Calculated properties

Lu₂SSe₂ (#71) | DFT (r2SCAN) | CBM effective mass: 0.38 m_e